- wurtzite AlN doped with 16.7% B on the cation sites, with the dopants aligned in continuous columns along the c axis, stress-free, Al40B8N48 cell, lowest unconstrained path found for polarization reversal in 48 formula units: HSE06 on r²SCAN+rVV10 geometries theoretical band gap E_g (at the transition state) 5.40 eV
- silicon, Ge–Co complex (Ge_Si–Co_i), charge +1, spin 1, about C2v symmetry, nucleus: Si with 4 Si at 2.35 to 2.36 Å, 4.52 Å from the atom with the most spin, mean of 4 alike: DFT-HSE06 (remark: the isotropic part lacks core polarization) ²⁹Si principal hyperfine coupling constant (smallest in magnitude) -3.16 MHz, ²⁹Si A-tensor principal component of second-largest magnitude -3.30 MHz, largest-magnitude principal component of A(²⁹Si) -4.76 MHz
- gaseous GaCl2(NMe2): PBE0-D3(BJ) interatomic distance between the central gallium atom and the chlorine atom of the ligand 2.119 Å, interatomic distance between the central gallium atom and the nitrogen atom of the ligand 1.785 Å, IAO partial charge of the central Ga atom 0.86 e, QTAIM atomic charge q(Ga) at the central atom 1.62 e
- uncovered (110) face of molybdenum, surface Mo atom (bonded to 10 Mo, and to O and Mo of the adsorbate; level with the adsorbate-free surface's top heavy atom) beside intact adsorbed MoO2Cl2, coverage 0.89 per nm²: r²SCAN ΔSCF on r²SCAN+rVV10 geometries (remark: its lab check passed, but had no case like this; partly dissociated, with a bond stretched by over 18%; at best metastable, as a reacted form is lower) E_B(Mo 3d5/2) (E_F = 0, calibrated to one experimental line) 227.78 eV, ΔE_B(Mo 3d5/2) relative to the substrate line -0.11 eV, initial-state term of ΔE_B(Mo 3d5/2) relative to the substrate line -0.03 eV, Mo 3d5/2 final-state shift vs. the substrate line -0.08 eV
- bcc Mo(110)/melt-quenched MoO2/bcc Mo(110) junction with a MoO2 thickness of about 7 Å, the lowest in energy of 3 small samples, listed from the bottom up, close-packed rows parallel: RPBE (remark: the same calculation in r2SCAN missed its lab check; a learned potential made the glass; the film has reacted with the leads) W_sep,rigid at the weakest cut 1.44 J/m², W_sep (relaxed) at the weakest rigid cut 0.63 J/m², W_sep (rigid), lower Mo to MoO2 4.69 J/m², unrelaxed work of separation of the MoO2/upper Mo interface 5.23 J/m²
- 3C-SiC in F-43m, Ga on Si's site, charge -1, no free-carrier scattering, 1e20 defects/cm³: HSE06 (partly with r²SCAN force constants) + T-matrix and Boltzmann transport (remark: the same calculation in r2SCAN missed its lab check on dopants that give free carriers; the defect's scattering is probably a little low; may not be converged in the phonon mesh) lattice thermal conductivity at 300 K with defect scattering from force-constant changes only 439 W m-1 K-1
- polar orthorhombic (Pca21) HfO2, (011) film at -2% biaxial strain: r²SCAN+rVV10 (remark: not checked against measurements) direction-averaged clamped-strain static permittivity 19.9, static dielectric constant perpendicular to the film plane at constant strain 21.7, direction-averaged optical permittivity 4.75, clamped static relative permittivity along a (long axis) 17.5, ε_22^S (static) 21.9, ε_c at fixed strain (static, polar axis) 20.4
- reaction CuI* + Zn* → ZnI* + Cu* on Cu(111): RPBE//rev-vdW-DF2 (remark: this method puts whole depositions too far uphill) ΔE of reaction with adsorbates at infinite separation -0.23 eV
- amorphous In-Ga-Zn-O (In:Ga:Zn = 4:2:3), O atom (bonded to 2 In and 2 Zn; 2.95 Å from the defect) at an O vacancy (charge 0; the missing O was bonded to 3 In and 1 Zn; nearest metals In at 1.7 Å, In at 2.1 Å, Zn at 2.4 Å, In at 2.7 Å and Zn at 3.1 Å): DFT-r2SCAN (remark: not checked against measurements; a learned potential made the glass; it may ionize in a larger cell; with the core hole its sign may differ) initial-state O 1s core-level binding energy shift relative to the O average in the defect-free film -0.12 eV, initial-state contribution to the O 1s binding energy shift, referenced to the same atom with no defect present 0.14 eV
- the gas-phase reaction Al(CH3CH(CH3)O)(CH3)2 + SiH(NH2)3 → AlH(CH3CH(CH3)O)(CH3) + Si(CH3)(NH2)3, second reactant: a molecular model of a hydride on nitride; surface modeled: silicon nitride: r²SCAN-D4//ωB97X-D3(BJ) (remark: not checked against measurements; another of the model's groups binds in the highest saddle, which may lie too low) activation enthalpy at 298 K relative to the separated reactants on the singlet surface 31.3 kJ/mol
- F interstitial in 1:1:2 (In:Ga:Zn) amorphous In-Ga-Zn oxide, at a site where it rests at charge -1 as a fluoride ion, with F bonded to Zn at 2.03 Å, Zn at 2.14 Å, In at 2.20 Å, Fermi level at the conduction band minimum, against ½F2: DD-PBE0 (remark: a learned potential made the glass; not checked against measurements; one site in one model) formation energy of the defect in the -1 charge state -4.28 eV
- C in Fd-3m, Mn on C's site, in the growth that favours it most, with chemical potentials relative to the elements of -0.31 eV for Mn and 0.12 eV for C: r²SCAN with HSE06 band edges (remark: not converged with the cell's size; not checked against measurements) formation energy E_f of the defect with charge +1 for a Fermi level at the top of the valence band 5.88 eV, formation energy E_f of the defect with charge 0 for a Fermi level at the top of the valence band 7.47 eV, formation energy E_f of the defect with charge -1 for a Fermi level at the top of the valence band 10.60 eV, formation energy E_f of the defect with charge -2 for a Fermi level at the top of the valence band 16.74 eV, midgap formation energy 7.47 eV
- amorphous HfO2 sandwiched between W(110) electrodes with 6.2 additional O atoms/nm², O atom (bonded to 3 Hf at 2.07 to 2.23 Å; 5.0 Å into the amorphous HfO2 from the electrode's outer plane) in a stack: LAK ΔSCF on r²SCAN geometries (remark: atoms' shifts narrowly missed their lab check; one small model of the interface; the stack has a lower, rebuilt form; the shift's zero is unsure by a few tenths of an eV) O 1s peak shift toward higher binding energy from the average position in a-HfO2 at 3 to 5.5 Å from the metal surface -0.17 eV
- gaseous Fe(PF3)⁻, quartet, anion of: (trifluorophosphine)iron: ωB97M-V//ωB97X-D3(BJ) (remark: the doublet is spin-contaminated, so the true gap may differ much) E_elec(S = 1/2) − E_elec(S = 3/2) 0.46 eV
- gas-phase reaction Sn(NMe2)2(OiPr)2 → Sn(NMe2)2(OiPr) + OiPr: a collision-limit estimate on r²SCAN-D4//PBE0-D3(BJ) (remark: not checked against measurements) upper limit of log10 k∞ (k∞ in s⁻¹) at 200 °C -9.5, upper limit of log10 k∞ (k∞ in s⁻¹) at 300 °C -4.2, upper limit of log10 k∞ (k∞ in s⁻¹) at 400 °C -0.5
- gas-phase reaction TaF4(OiPr) → TaF4 + OiPr: a collision-limit estimate on ωB97M(2)//PBE0-D3(BJ) (remark: not checked against measurements) upper limit of log10 k∞ (k∞ in s⁻¹) at 200 °C -32.1, upper limit of log10 k∞ (k∞ in s⁻¹) at 300 °C -23.2, upper limit of log10 k∞ (k∞ in s⁻¹) at 400 °C -16.9
- baddeleyite (zirconia), Pd substituting for Zr (Pd_Zr), in its lowest form at each charge: DD-r²SCAN (remark: not checked against measurements) lowest principal elastic dipole moment at charge -2 and E_F = E_v (positive sign: defect expands the lattice) -1.0 eV, elastic dipole P_mid (intermediate eigenvalue, positive for outward expansion of the crystal), charge -2, E_F = VBM 7.7 eV, P_1 in the -2 charge state for E_F = E_v (elastic dipole principal values ordered P_1 ≥ P_2 ≥ P_3, positive for dilatation of the crystal) 12.4 eV
- CH3CH2CH3/NiSi(010) (Ni/Si-terminated, axis convention b < a < c): r²SCAN+rVV10//rev-vdW-DF2 (remark: the same calculation in rev-vdW-DF2 missed its lab check) chemisorption or physisorption energy (negative if bound) -0.36 eV, energy of formation from CH4(g) and H2(g) 1.15 eV
- gas-phase dissociative ionization e⁻ + RhH(chd) → RhH + chd⁺ + 2 e⁻, chd: 1,3-cyclohexadiene: PBE0-D3(BJ)//ωB97X-D3(BJ) (remark: not checked against measurements) thermodynamic threshold (T = 0 K) 9.86 eV
- perovskite CaZrO3, (110) film at -2% biaxial strain, space group Pnma: r²SCAN+rVV10 (remark: not checked against measurements) total-energy difference (strained minus stress-free cell) 22.1 meV per formula unit, average in-plane stress (tensile positive) -3.7 GPa
- In-Zn-O in the amorphous phase (In:Zn at. ratio 1:2), In atom (neighbours O at 2.11, 2.15, 2.17, 2.19 and 2.20 Å; H at 2.39 Å; nearest metal In at 3.28 Å; 2.39 Å from the defect) at interstitial H (charge 0; as H on metal; nearest metals Zn at 1.7 Å, In at 2.4 Å, Zn at 2.8 Å, In at 2.9 Å and Zn at 3.1 Å): HSE06 on r²SCAN geometries (remark: a learned potential made the glass; the structure isn't a minimum in HSE06; this method's Ga and In couplings were 30 to 70% too small in two measured radicals; the isotropic part lacks core polarization; this form is never the stable one in HSE06) isotropic hyperfine interaction with the indium-115 nucleus -110 MHz, weakest principal hyperfine coupling to the indium-115 nucleus -99.0 MHz, principal hyperfine parameter A_ii of ¹¹⁵In (second largest in magnitude) -116 MHz, principal ¹¹⁵In hyperfine coupling constant of greatest magnitude -116 MHz
- the reaction NH2* + O* → NH* + OH* on Si-terminated tetragonal WSi2(112): optB88-vdW//rev-vdW-DF2 (remark: not checked against measurements; the surface itself rearranges) ΔE of reaction with adsorbates at infinite separation 0.09 eV
- NiAs-type scandium monotelluride, r2SCAN structure: PBEsol + Boltzmann transport with a constant mean free path (remark: not checked against measurements; without dispersion, so weakly bound layers or chains may lie too far apart) transverse orbital magnetoresistance ratio averaged over three axes for field times mean free path of 100 T nm 0.71 %, transverse orbital magnetoresistance ratio averaged over three axes for field times mean free path of 1000 T nm 22 %, three-axis-averaged longitudinal orbital magnetoresistance at Bλ = 100 T·nm 0.29 %, three-axis-averaged longitudinal orbital magnetoresistance at Bλ = 1000 T·nm 9.5 %
- N2 interstitial in amorphous InGaZnO4 with a low mass density of 4.75 g cm⁻³, at a site beside a void where it rests at charge 0 as an N2 molecule, with N bonded to no metal, and N bonded to no metal, Fermi level at the conduction band minimum, against N2 gas: DFT-HSE06 (remark: a learned potential made the glass; not checked against measurements; without dispersion; one site in one model) formation energy of the defect in the 0 charge state -0.04 eV
- unsupported 6-cation-layer Hf0.5Zr0.5O2 (001) slab cleaved from the tetragonal P42/nmc phase, indexed on a 3.6 × 3.6 × 5.2 Å cell, Hf and Zr in alternate planes, with 1 HF taken up on each face per 26 Å² cell: r²SCAN+rVV10 (remark: not checked against measurements; the film left that phase as it relaxed, and what it became depends on the search) effective CN in cation plane 1, numbered from the surface inward and averaged over both faces 6.2, effective CN in cation plane 2, numbered from the surface inward and averaged over both faces 6.6, effective CN in cation plane 3, numbered from the surface inward and averaged over both faces 6.7
- Ti(C6H6) on Al-terminated Al3Ti(110): rev-vdW-DF2 shortest adsorbate-to-substrate Ti–Al bond distance 2.64 Å, longest titanium-carbon bond length in the adsorbate 2.38 Å, longest C-C bond length in the adsorbate 1.44 Å
- magnesium oxide, H interstitial (H_i), charge -1, no free-carrier scattering, 1e20 defects/cm³: PBEsol (partly with r²SCAN force constants) + T-matrix and Boltzmann transport (remark: the same calculation in r2SCAN missed its lab check on dopants that give free carriers; the defect's scattering is probably a little low) LTC at 300 K with the defect modelled as massless and altering only the interatomic force constants 40.9 W m-1 K-1
- monolayer GaS on a polar monolayer of α-In2Se3, 2×2 on √3×√3 cells, rotated by 30°, the polar layer strained to fit, as the polar layer's dipole switches from away from GaS to toward it: rev-vdW-DF2 (remark: not checked against measurements) energy change per unit area 0.65 meV Å⁻², change in the vacuum-to-vacuum electrostatic potential difference, Δ(φ_above − φ_below) 2.125 V, change in the site-averaged electrostatic potential difference (GaS minus polar layer) 1.021 V
- tetragonal niobium trialuminide in I4/mmm, #139, O interstitial (O_i), under 1 bar each of H2O and H2, if no compound forms: RPBE on rescaled r²SCAN geometries (remark: not checked against measurements) log10 of the equilibrium concentration of dissolved O in atoms per host atom at 100 °C -17.0, log10 of the equilibrium concentration of dissolved O in atoms per host atom at 400 °C -10.3, log10 of the equilibrium concentration of dissolved O in atoms per host atom at 800 °C -7.0
- polar orthorhombic (Pca21) HfO2 with Mg on 3.12% of the cation sites and compensating vacancies on 1.56% of the O sites, (111) film at +3% biaxial strain, one quasi-random Hf31MgO63 cell, lowest unconstrained path found for polarization reversal in 32 formula units: DFT (LDA) (remark: not checked against measurements) polarization switching barrier 15.6 meV per formula unit
- transition state of the gas-phase protolysis MnCp2 + N2H4 → Mn(NH2NH)Cp + CpH, sextet path: ωB97X-D3(BJ) absolute frequency of the imaginary mode 785 cm⁻¹, Hirshfeld charge of the first reactant fragment 0.03 e, net spin population on the first reactant fragment 4.85
- otherwise H-covered Si(001)-2×1, reaction H* + Br* → HBr(g) (recombinative desorption) at neighbouring atoms of two dimers in one row (Si-H and Ge-Br), 2.36 nm² cell: r²SCAN+rVV10 (remark: this method missed its lab check on barriers; no saddle was found) reaction barrier 2.87 eV